DFT results

N₂OTi₆ (P3̄1m), (101̄0) surface plane, 4.5 Å thick by HISS (remark: doubtful: it includes the strain energy of another functional's geometry) -> surface energy 2.93 J/m^2
O₂Ti₅ (C2/c), (001) surface plane, 13.4 Å thick by LDA (remark: doubtful: it includes the strain energy of another functional's geometry) -> surface energy 2.38 J/m^2
MgCdHg3S5 (R3m), (11-20) surface, 6.2 Å film by r²SCAN -> surface energy 0.40 J/m^2
AgAuPt₂Sc₄ (R3̄m), (112̄0) surface plane, 4.7 Å thick by MACE-MPA-0 (machine-learned potential) -> surface energy 0.93 J/m^2
Ni2AgCuIn2 (P3m1), (11-20) surface, 4.3 Å film by r²SCAN -> surface energy 0.97 J/m^2
Au₂SrZn₂ (I4/mmm), (100) surface plane, 8.4 Å thick by OFR2 (remark: doubtful: it includes the strain energy of another functional's geometry) -> surface energy 0.91 J/m^2
BiCa₂F (P2₁/c), (001) surface plane, 10.3 Å thick by GGA-PBEsol -> surface energy 0.34 J/m^2
MgNiSi (Pnma), (010) surface plane, 5.9 Å thick by MACE-MPA-0 (machine-learned potential) -> surface energy 1.27 J/m^2
La₃PtRh₂Sn₃ (P6̄2m), (101̄0) surface plane, 6.5 Å thick by GGA-PBEsol -> surface energy 1.20 J/m^2
Au₂CuNi₃Sn₆ (P3̄m1), (101̄0) surface plane, 7.0 Å thick by r²SCAN -> surface energy 0.98 J/m^2
GaTi₃ (Pm3̄m), (111) surface plane, 11.5 Å thick by LDA (remark: doubtful: it includes the strain energy of another functional's geometry) -> surface energy 2.18 J/m^2
Br₅Cs₂Ni (I4mm), (100) surface plane, 18.8 Å thick by GGA-PBEsol -> surface energy 0.12 J/m^2